First-principles data

Ni₃Cs₂Se₄ in Fmmm by PBEsol -> elastic Debye temperature θD 152.0 K
SnFe₂Ni₉ in Immm by PET-OMat-S (machine-learned potential) -> formation energy from the elements -0.08 eV atom⁻¹
MgSi₂O₅ in Cmcm, on the lattice of MgTi2O5 by r2SCAN+rVV10 -> calculated electronic band gap 3.52 eV
YPt3Ge in P4mm by r2SCAN -> ρ × λ parallel to the c axis 10.77 10⁻¹⁶ Ω m²
BiPb₂Sr in P4/mmm, +1.6% biaxial strain in the (110) plane, other dimensions held by PBEsol -> Fermi-surface average of vF 6.311 10⁵ m/s, E_strained − E_unstrained 4.759 meV atom⁻¹, average of the two in-plane principal stresses (tension taken as positive) 1.486 GPa
Zn₂Ni₃Mo in P4/mmm by r2SCAN -> V/N 12.0 Å3/atom
BaBe2As2 in I4/mmm by r2SCAN -> formation energy from the elements -0.78 eV atom⁻¹
GaCuZr₄C₂ in P6̄m2 by r2SCAN -> V/N 16.4 Å3/atom
VTaSi in P4/nmm by SCAN -> formation energy from the elements -0.20 eV atom⁻¹
AuVHf₂ in P4/mmm by rSCAN -> calculated electronic band gap 0.00 eV
Y₂La₃Mg in P4/mmm, -1.5% uniaxial strain along [110] by PBEsol -> calculated electronic band gap 0.00 eV
Al₂Mo₃Nb₂Ta in C2 by r2SCAN -> length of lattice vector a 7.133 Å, b 7.154 Å, cell parameter along the c axis 5.084 Å, mass per unit volume 9.070 g cm⁻³, ⟨dNN⟩ 2.598 Å, β angle of the conventional unit cell 90.29 degrees
VMnAl2 in F-43m, -3% uniaxial strain along [110] by r2SCAN (remark: without LO-TO splitting) -> highest phonon wavenumber at q = 0 (without LO–TO splitting) 440 cm-1
RhScS in F4̄3m by LDA (remark: without LO-TO splitting) -> highest phonon wavenumber at q = 0 (without LO–TO splitting) 263 cm-1
MgAgEu₂ in Amm2 by PBEsol -> V/N 28.8 Å3/atom
SnZn₂In in Fm3̄m by LAK -> formation energy from the elements 0.27 eV atom⁻¹
ScK₂CsP₂O₈ in P3̄m1, -2.4% uniaxial strain along [11-20] by PBEsol -> E_strained − E_unstrained 3.432 meV atom⁻¹, uniaxial normal stress (compression negative) -3.090 GPa
InPO₄ (indium orthophosphate) in I4₁/amd by PBEsol -> C33 396.7 GPa, C44 69.61 GPa, highest Γ-point phonon frequency of the simulation cell 1026 cm-1, Poisson's ratio (Voigt–Reuss–Hill average) 0.318, isotropic aggregate VP 6.663 km s⁻¹, polycrystalline shear wave velocity 3.440 km s⁻¹
K2NaSbO4 in I-4 by PBEsol -> incompressibility 30 GPa
ZrSi₂C₃ in Imm2 by LDA -> V/N 11.7 Å3/atom
GaPt in P6₃/mmc by LDA -> V/N 16.2 Å3/atom
Cu₂ZrYGe₂ in P6̄m2 by r2SCAN+SOC -> density of states N(E) averaged over approximately EF ± 0.2 eV 0.398 states/eV per atom
Cs2Li2SeTe in P4mm by SevenNet-0 (machine-learned potential) (remark: without LO-TO splitting) -> highest phonon wavenumber at q = 0 (without LO–TO splitting) 266 cm-1
B1 baria, +0.5% biaxial strain in the (110) plane by PBEsol -> lowest zone-centre optic mode frequency (negative when imaginary) 78.31 cm-1
Mg₂PbSiBi₄ in I4̄ by PBEsol -> formation energy from the elements 0.14 eV atom⁻¹
ZnNiLa₂ in Amm2, +3% biaxial strain in the (001) plane by r2SCAN -> V/N 26.1 Å3/atom
Cr₇Mo in I4/mmm by PET-OMat-S (machine-learned potential) -> C44 91.94 GPa, Poisson's ratio (Voigt–Reuss–Hill average) 0.273, isotropic aggregate VP 6.742 km s⁻¹, polycrystalline shear wave velocity 3.766 km s⁻¹, elastic Debye temperature θD 542.9 K
Ga₂InAuLa in Imm2 by r2SCAN -> density of states N(E) averaged over approximately EF ± 0.2 eV 0.268 states/eV per atom, isotropically averaged Drude plasma energy 4.032 eV, product of resistivity and electron mean free path, averaged over directions 23.34 10⁻¹⁶ Ω m²
NaIrS2 in R-3m by MACE-MPA-0 (machine-learned potential) -> lowest zone-centre optic mode frequency (negative when imaginary) -65.09 cm-1
ZrScO in P4/nmm by r2SCAN+rVV10 -> density of states N(E) averaged over approximately EF ± 0.2 eV 0.656 states/eV per atom
Al₂GaLa₂Ge in P6̄m2, +1% biaxial strain in the (0001) plane, other dimensions held by r2SCAN -> density of states N(E) averaged over approximately EF ± 0.2 eV 0.408 states/eV per atom, E_strained − E_unstrained 3.004 meV atom⁻¹, average of the two in-plane principal stresses (tension taken as positive) 1.966 GPa
K2Li2SnSe4 in C2/m by PET-OMat-S (machine-learned potential) (remark: without LO-TO splitting) -> highest phonon wavenumber at q = 0 (without LO–TO splitting) 407 cm-1